First-principles data

Li4Tb3TmSe8 (R-3m) by r2SCAN => heat of formation -1.96 eV/atom
NH4ZrF5·H2O (P21/c) by r²SCAN+rVV10 => heat of formation -2.13 eV/atom; vs experiment: NH4ZrF5(H2O) (phase not stated): formation enthalpy = -652 kcal/mol
Ca2Pd4ZnGe3 (P-4m2) by r2SCAN => heat of formation -0.70 eV/atom
Sr2ZnGa (P4/mmm) by r2SCAN => heat of formation -0.28 eV/atom
Cs2Zr(IO3)6 (R-3) by r2SCAN => heat of formation -0.95 eV/atom
CsAgCrCl6 (C2) by r²SCAN+U+rVV10 => heat of formation -1.29 eV/atom
Sc3Co2Si3 (Cmcm) by r2SCAN => heat of formation -0.80 eV/atom
BaCaMnF7 (P21/c) by r²SCAN+U => heat of formation -3.66 eV/atom
TlAsS2 (P21/c) by r²SCAN+rVV10 => heat of formation -0.33 eV/atom
SrVMoO6 (P1) by r²SCAN+U => heat of formation -2.51 eV/atom
Hf3Mn2Rh (P4/mmm) by r2SCAN => heat of formation -0.34 eV/atom
AgTa3O8 (P21/c) by r2SCAN => heat of formation -2.73 eV/atom
K5In3F14 (P4/mnc) by r2SCAN => heat of formation -2.97 eV/atom
Rb2CeS2Cl2 (I4/mmm) by r²SCAN+rVV10 => heat of formation -2.09 eV/atom
Mg2CuAu5 (Pbam) by r2SCAN => heat of formation -0.37 eV/atom
HfRh2Au (P4/mmm) by r2SCAN => heat of formation -0.75 eV/atom
LaNi4Sb12 (Im-3) by r2SCAN => heat of formation -0.24 eV/atom
K2Ba2NpO6 (C2/m) by r²SCAN+U => heat of formation -2.73 eV/atom
C13H14N2O3S (P-1) by r²SCAN+rVV10 => heat of formation -0.22 eV/atom
K2RuBr2Cl4 (Fmmm) by r²SCAN+rVV10 => heat of formation -1.40 eV/atom
Ba4RhAsI2 (P2/m) by r²SCAN+rVV10 => heat of formation -1.36 eV/atom
Ti2NiPdCu2Al2 (P-4m2) by r2SCAN => heat of formation -0.53 eV/atom
C6H18I4N2Pb (P21/c) by r²SCAN+rVV10 => heat of formation -0.33 eV/atom
LaPdAg (Pnma) by r2SCAN => heat of formation -0.64 eV/atom
MgZrAg2 (Fm-3m) by r2SCAN => heat of formation -0.13 eV/atom
C15H14N3O2Pd (P-1) by r²SCAN+rVV10 => heat of formation -0.06 eV/atom
La4RuZn2 (C2/m) by r2SCAN => heat of formation -0.28 eV/atom
Tl2Np2O7 (C2/m) by r²SCAN+U => heat of formation -2.38 eV/atom
AcMgGeBr (R-3m) by r²SCAN+rVV10 => heat of formation -1.24 eV/atom
Ba4BiAsO (Cmcm) by r²SCAN+rVV10 => heat of formation -1.75 eV/atom
In5Te (Cmmm) by r2SCAN => heat of formation -0.02 eV/atom
SrNiPdGa5 (Imm2) by r2SCAN => heat of formation -0.51 eV/atom